[r2SCAN] ReBe2 [P63/mmc], (10-11) surface, ending in half a plane of Re over 2 Be: vacuum work function = 4.6 eV
[r2SCAN+rVV10] bismuth mercury nitride BiHgN [P-1], (010) surface plane, Bi2Hg-terminated, with Hg beneath: vacuum work function = 3.7 eV
[HSE06] zinc-blende SiGe [F-43m], B on Ge's site, an ordered alloy (remark: shallow levels aren't counted): charge state with the lowest formation energy at every EF in the gap = -1 e
[r2SCAN] Co2CrGa [Fm-3m], (110) surface, ending in Co2CrGa over Co2CrGa: local moment on the chromium atoms nearest the surface = 2.48 Bohr magnetons, local moment on the cobalt atoms nearest the surface = 1.36 Bohr magnetons
[r2SCAN] Ag2ZnSiO4 [I-4], V_Zn (q = 0) center, Zn-rich chemical potentials: energy of formation = 5.2 eV
[r2SCAN+rVV10] UTiSe4 [P2/m]: shortest Ti–Se bond length = 2.56 Å, shortest U–Se bond length = 2.78 Å
[r2SCAN] In7GaO12 [C2/c], (001) surface, ending in In over In2O6, from the bulk band edges: electron affinity = 4.5 eV
[HSE06] lanthanum nickel ruthenium oxide La2NiRuO6 [P21/c], (10-1) surface plane, terminated by 2 O, with O beneath, from the bulk band edges: ionization energy = 5.1 eV
[r2SCAN on a learned potential's paths] A15 V3Si, migration of the vanadium vacancy, path: the easiest: migration barrier Em = 0.52 eV
[HSE06] CaZrGeO5 [P-1], Ge_Zr center, Wyck. 1a, frac. coords. 0 0 0: trap level Et − Ev (0/+) = 0.91 eV, trap depth Ec − Et (0/+) = 4.76 eV
[HSE06] t-ZrO2, Ir_Zr center: trap level Et − Ev (−/0) = 3.24 eV, trap depth Ec − Et (−/0) = 2.48 eV, trap level Et − Ev (3−/−) = 3.69 eV, trap depth Ec − Et (3−/−) = 2.03 eV
[r2SCAN] Pd5Ga3 intermetallic [Pbam], (010) surface plane, terminated by a half-occupied layer of PdGa, with Pd beneath: Pd surface-atom displacement along the outward normal, referenced to the slab center = -0.32 Å, Ga surface-atom displacement along the outward normal, referenced to the slab center = -0.05 Å
[r2SCAN+rVV10] niobium sulfide Nb2S [P4/nmm], (001) surface plane, S-terminated, with Nb beneath: S surface-atom displacement along the outward normal, referenced to the slab center = 0.01 Å
[r2SCAN+rVV10 with HSE06 band edges] Ba2Ge2Te5 [Pna21], V_Ba center, Wyck. 4a, frac. coords. 0.18 0.06 0.48 (remark: further charges may be stable): trap level Et − Ev (2−/−) = 0.63 eV, trap depth Ec − Et (2−/−) = 0.72 eV
[r2SCAN+rVV10] SmBrClF [R3m] (remark: 4f levels left out): hull distance = 11 meV per atom, crystallographic density Dx = 5.04 g/cm3
[r2SCAN] TiW7 [Im-3m], (211) surface, ending in half a plane of W over TiW3: surface formation energy = 3.8 J/m2